Pt3Au3Te8 (R-3m) was studied in r²SCAN+rVV10, where its L* equals 73, its a* value equals 0.00, its yellowness (b*) equals -3 and its chroma in the CIE L*a*b* colour space equals 3.
Within r²SCAN, CaMgNi (Pnma) is found to have a calculated bandgap energy of 0.00 eV.
Within HSE06, Tl3NpPu2Te6 (C2/m) is found to have a calculated bandgap energy of 1.39 eV.
Within r²SCAN+rVV10, ZrNb2Te6 (C2/m) is found to have a density of states at the Fermi level of 0.27 per eV per atom.
Within r²SCAN+rVV10, CaTe2F10 (C2/c) is found to have an average electron effective mass of 1.60 m_0.
SrPbTe2 (R-3m) was studied in r²SCAN+rVV10, where its distance between the nearest lead and tellurium atoms equals 3.27 angstrom and its distance between the nearest strontium and tellurium atoms equals 3.32 angstrom.
Within r²SCAN+rVV10, C18H20O8P2Pb (C2) is found to have a distance between the nearest hydrogen and oxygen atoms of 1.02 angstrom, a distance between the nearest hydrogen and carbon atoms of 1.08 angstrom, a distance between the nearest carbon and oxygen atoms of 1.22 angstrom, a nearest-neighbour C–C distance of 1.39 angstrom, a distance between the nearest phosphorus and oxygen atoms of 1.52 angstrom and a distance between the nearest lead and oxygen atoms of 2.36 angstrom.
Within r²SCAN+rVV10 shifted to the HSE06 gap, C4H3NO3 (P2_1/c) is found to have a refractive index n (λ → ∞) of 1.74, an electronic contribution to the dielectric constant of 3.04, an optical constant n at 589 nm of 1.79, a long-wavelength Δn of 0.280, a 589 nm birefringence of 0.318 and an Abbe number Vd of 22.
Ag3Sb2F18 (P21/c) was studied in r²SCAN+rVV10, where its ⟨V_Bader⟩(Ag) equals 14.0 Å^3, its ⟨V_Bader⟩(Sb) equals 8.2 Å^3 and its ⟨V_Bader⟩(F) equals 14.0 Å^3.
TiNi9Ga2 (P4/mmm) was studied in r²SCAN, where its distance between the nearest nickel and gallium atoms equals 2.49 angstrom, its nearest-neighbour Ni–Ni distance equals 2.49 angstrom and its distance between the nearest titanium and nickel atoms equals 2.52 angstrom.
Within r²SCAN, Ga6Ge5 (R-3c) is found to have a mean Bader effective charge QB of Ga of 0.34 e and a mean Bader effective charge QB of Ge of -0.40 e.
Within r²SCAN+rVV10, Rb2MnGeTe4 (I-42m) is found to have a m* of holes parallel to the (001) plane of 1.8 m_0 and a c-axis hole effective mass of 1.4 m_0.
Within r²SCAN, NaGaSiS4 (Cmcm) is found to have a formation energy per atom of -0.96 eV atom⁻¹.
Within r²SCAN+rVV10, C4H8CdCl2N8 (P2_1/c) is found to have a shear modulus of 9.8 GPa, an E-modulus of 25.3 GPa, a negative ratio of transverse to axial strain of 0.30, a calculated density of 2.25 g/cm³, a K of 17.6 GPa and a universal anisotropy index (5G_V/GR + KV/KR − 6) of 2.9.
Within r²SCAN, YIr2Ga5 (Immm) is found to have a distance between the nearest iridium and gallium atoms of 2.41 angstrom and a distance between the nearest yttrium and iridium atoms of 3.15 angstrom.
Within r²SCAN, YCu2Si2 (P4/nmm) is found to have an optical absorption per unit volume of a small spherical particle in water between 400 and 700 nm of 14 μm²/μm³ and an optical absorption per unit volume of a small spherical particle in water between 700 and 1350 nm of 6.8 μm²/μm³.
Ni6Co3S8 (Imm2) was studied in r²SCAN, where its bulk elastic modulus equals 92 GPa.
LaPtCu4 (F-43m) was studied in r²SCAN, where its Fermi-level DOS including spin-orbit effects equals 0.58 per eV per atom and its SOC-corrected cohesive energy equals 4.40 eV atom⁻¹.
Within r²SCAN, Ba3Au4In4 (I-43m) is found to have an optical absorption per unit volume of a small spherical particle in water between 400 and 700 nm of 22 μm²/μm³ and an optical absorption per unit volume of a small spherical particle in water between 700 and 1350 nm of 8.1 μm²/μm³.
Within r²SCAN, Fe6CoPt12 (R-3) is found to have a net magnetization of 1.39 μB/atom.
Within r²SCAN+rVV10, Rb2SeI2Br4 (I4/m) is found to have a mean atomic volume of 34.9 Å^3/atom.
SrTe3O8 (C2/c) was studied in r²SCAN + spin-orbit coupling, where its spin splitting of the valence band equals 0.00 meV, its spin-splitting coefficient αVB equals 0.00 eV Å, its conduction-band spin splitting equals 0.00 meV and its conduction-band spin-splitting constant α equals 0.00 eV Å.
Within r²SCAN, YbGaGe (P63/mmc) is found to have a distance between the nearest gallium and germanium atoms of 2.49 angstrom, a distance between the nearest ytterbium and gallium atoms of 2.94 angstrom and a distance between the nearest ytterbium and germanium atoms of 3.03 angstrom.
Within r²SCAN, HoMn4Al8 (I4/mmm) is found to have a bulk elastic modulus of 97 GPa.